First-principles data

GeSe in non-crystalline form, reaction Ge-Se + NH3 → Ge-NH2 + H-Se of one molecule with one Ge-Se bond, single site chosen for a low-energy product: bond length 2.51 Å, Ge under attack with 3 Se neighbors, departing Se with 2 Ge neighbors and a bond angle of 101° by transition-state theory on r²SCAN+rVV10 (remark: not checked against measurements; a learned potential made the glass; the attacked bond doesn't fully break; no tunnelling or back reaction) -> log10 of the prefactor in s⁻¹ (including the zero-point term, 25 °C) 15.6, log10 of the rate constant in s⁻¹ (once the molecule is beside the bond, 400 °C) 4.7, log10 of the rate per bond in s⁻¹ (in equilibrium with the gas at 1 bar, 400 °C) -5.1, log10 of the prefactor in s⁻¹ (including the zero-point term, 400 °C) 14.1, log10 of the rate constant in s⁻¹ (once the molecule is beside the bond, 900 °C) 8.3, log10 of the rate per bond in s⁻¹ (in equilibrium with the gas at 1 bar, 900 °C) -0.6
Mn at a Σ = 11 (332)[1-10] symmetric tilt GB in body-centred cubic Mo, most energetically favourable site, 1 impurity atom per 0.93 nm² by r2SCAN -> shortest Mn-Mo distance from the solute 2.50 Å, Bader charge of the Mn solute -0.03 e, Hirshfeld magnetic moment of the Mn solute 2.74 μB, Voronoi volume of the Mn solute 15.1 Å³
amorphous In-Ga-Zn-O (In:Ga:Zn = 1:4:1), Ga atom (bonded to 4 O; 3.52 Å from the defect) at an O vacancy holding one H (charge -1; as H on metal; the missing O was bonded to 3 Ga; nearest metals Ga at 1.7 Å, Ga at 1.7 Å, Ga at 1.7 Å, Ga at 3.5 Å and Ga at 3.7 Å) by r2SCAN (remark: not checked against measurements; a learned potential made the glass; metals trap two of the electrons, and in HSE06 such forms are almost never as stable as charge +1; without the cell's charged background, about 0.2 eV higher per unit of positive charge; with the core hole its sign may differ) -> initial-state Ga 1s binding-energy shift (relative to its element's mean in the defect-free film) -0.48 eV, initial-state Ga 1s binding-energy shift (relative to the same atom without the defect) -0.17 eV
free-standing HfO2 slab (parent phase: antipolar orthorhombic Pbca, orientation: (100), cation layers: 6), Miller indices referred to a 10.0 × 5.2 × 5.0 Å cell, NH substituted for O, 2 per 26 Å² surface cell on each side by HSE06 on r²SCAN+rVV10 geometries (remark: not checked against measurements; the bare film is only metastable; sensitive to the arrangement of H) -> change in ionisation energy from the bare film (from the bulk band edge, mean of both faces) -1.71 eV
pentatitanium trisilicide (Ti5Si3) (P63/mcm, hexagonal), interstitial F, at 1 bar F2, assuming no compound formation by r2SCAN (remark: not checked against measurements; beyond the dilute limit, so only a formal value) -> log10 of the solubility in F atoms per host atom (100 °C) 52.3, log10 of the solubility in F atoms per host atom (400 °C) 26.9, log10 of the solubility in F atoms per host atom (800 °C) 15.1
SiH3OC(CH3)(CHC(CH3)(O))* → acac* + SiH3* on Pt(111), acac: acetylacetonate by harmonic transition-state theory on RPBE//rev-vdW-DF2 (remark: a lower, chelated state may have been missed; the path may rise further; it probably has a faster way to split; only an estimate, as no saddle converged; further bonds break past the saddle; the reactant is unbound in this method, so this means little) -> log10 of the forward rate constant in s⁻¹ (200 °C) 12.8, log10 of the forward rate constant in s⁻¹ (300 °C) 12.8, log10 of the forward rate constant in s⁻¹ (400 °C) 12.8
substitutional molybdenum impurity at the Σ5 (210)[001] symmetric tilt grain boundary in face-centered cubic copper, molybdenum at an areal density of one atom per 0.14 nm² of interface, tensile loading normal to the interface at 0 K, no transverse strain allowed, 30-site bicrystal with a minimum width of 3.6 Å and interfaces 12 Å apart by PBEsol (remark: not checked against measurements; usually a few % past an instability) -> ideal tensile strength (the highest normal stress) 23.1 GPa
WSe2 monolayer, one impact of a neutral 25 eV Ar atom, at normal incidence, lateral offsets 0.51 Å from Se at the top and 1.48 Å from W 1.7 Å down from the top, surface at 0 K by r²SCAN molecular dynamics (remark: one trajectory, not a mean) -> greatest depth of the Ar (below the host's highest atom, negative above it) -1.21 Å, closest approach of the projectile to any Se atom 1.60 Å, closest approach of the projectile to any W atom 3.13 Å, greatest recoil energy of any of the slab's Se atoms 11.70 eV, greatest recoil energy of any of the slab's W atoms 5.67 eV